DFT results

We ran r2SCAN on the (010) surface of Rb2CdSbH (space group P21/m) (4.7 Å film) and found that its slab thickness between the outermost nuclei is 4.141 Å and its shortest nearest-neighbor distance is 1.743 Å.
When a neutral Li interstitial in In6GaSb7 (space group P1) (28-atom cell) is calculated with PBEsol, the max. displacement of host atoms is 0.078 Å.
We ran rMS-RPBEl on Ge substituting for In (site 3 of 5) in In5Ga2As2Sb5 (space group Cm) (1 in 15) and found that its electronic density of states near the Fermi level (within about 0.4 eV) is 0.110 states/eV per atom.
When the Sn_{Ga} defect (next to 1 Ga and 3 Te) in a sheet of Ga2TeS (1 in 18) is calculated with HSEsol, the calculated width of the largest electronic gap close to EF is 1.008 eV and the largest on-site spin moment is 0.232 μ_B.
When the Sb_{Se} defect (next to 3 Zr) in ZrHf2Se2Te4 (space group No. 156) (1 in 8) is calculated with MS-B86bl (remark: doubtful: it includes the strain energy of another functional's geometry), the energy of substitution is 2.13 eV.
We ran r2SCAN+D4 on Al3GaIn2Sb6 (space group No. 1) and found that its calculated width of the largest electronic gap close to EF is 0.942 eV and its calculated gap between the highest occupied and lowest unoccupied levels is 0.942 eV.
When the (010) surface of BaCoO3 (space group Cmcm) (9.6 Å film) is calculated with HSE06 (remark: doubtful: it includes the strain energy of another functional's geometry), the surface energy σ is 0.58 J/m².
When the V2NbC2 (11-20) surface (space group No. 166) (6.0 Å film) is calculated with r2SCAN, the work function is 3.65 eV.
When the Nb_{Bi} defect (next to 3 S) in Bi3Te2S (space group No. 164) (1 in 18) is calculated with PBEsol (remark: doubtful: the moment doesn't fit the electron count, so bands are partly filled on this k-mesh), the total magnetization of the cell is 1.869 μ_B and the largest on-site spin moment is 1.159 μ_B.
When VCa2O4 (space group No. 55) is calculated with PBEsol (remark: doubtful: the gap is so narrow that the bands may be inverted), the hole effective mass (harmonic mean over directions) is 2.985 m_e.
When Ta3ZrBa4O12 (space group No. 166) is calculated with r2SCAN, the electronic density of states near the Fermi level (within about 0.4 eV) is 0.171 states/eV per atom.
When a neutral V vacancy in VCr4Al (space group F-43m) (24-atom cell) is calculated with HSE12s, the electronic density of states near the Fermi level (within about 0.4 eV) is 0.543 states/eV per atom.
When NiMnSe2O8 (space group No. 164) is calculated with r2SCAN (remark: not the ground state), the a-axis lattice constant is 5.352 Å and the c-axis lattice parameter is 6.160 Å.
When the In_{Mg} defect in Ga2Cu2MgSr (space group No. 12) (1 in 4) is calculated with r2SCAN, the energy of substitution is 0.52 eV.
We ran PBEsol on the (100) surface of Fe7Ni3 (space group C2/m) (12.6 Å film) and found that its electronic density of states near the Fermi level (within about 0.2 eV) is 1.174 states/eV per atom, its spin polarization ratio near the Fermi energy is -31.58 % and its largest on-site spin moment is 2.908 μ_B.
When the Ga4Mn3 (10-11) surface (space group No. 166) (10.6 Å film) is calculated with r2SCAN+rVV10 (remark: doubtful: it includes the strain energy of another functional's geometry), the surface energy σ is 1.43 J/m².
We ran optPBE-vdW on the B_{N} defect in ZnZr2N (space group No. 194) (25% B) and found that its electronic density of states near the Fermi level (within about 0.4 eV) is 0.664 states/eV per atom.
We ran PBEsol on the Ru2MoHf3 (110) surface (space group No. 123) (6.8 Å film) and found that its work function is 4.51 eV.
When YF3 (space group No. 165) is calculated with HSE06, the a-axis lattice constant is 6.786 Å, the c-axis lattice parameter is 6.950 Å, the crystal density is 5.245 g/cm3, the mean NN distance is 2.298 Å and the shortest nearest-neighbor distance is 2.266 Å. When YF3 (Pnma) is measured, the density is 5.07 g/cm³.
We ran RPA@r2SCAN on Mo2C (space group No. 140) and found that its heat of formation is 0.19 eV/atom. Experimentally, Mo2C (hexagonal, P63/mmc) has a formation enthalpy of -11 kcal/mol.
When WInTl2O3F3 (space group No. 146) is calculated with SCAN+rVV10, the median energy of optical transitions is 6.312 eV.
When the P_{S} defect (site 4 of 4) in ZnHg2S2Se (space group No. 8) (1 in 12) is calculated with r2SCAN+SOC (remark: doubtful: it includes the strain energy of another functional's geometry), the energy of substitution is 1.74 eV.
We ran r2SCAN on the Zn_{Mg} defect (next to 4 Pt and 4 Rh) in Pt2RhMg3 (space group No. 164) (1 in 24) and found that its energy of substitution is 0.34 eV.
When the Ba2N2At (010) surface (space group No. 15) (6.6 Å film) is calculated with HISS (remark: doubtful: it includes the strain energy of another functional's geometry), the surface energy σ is 0.35 J/m².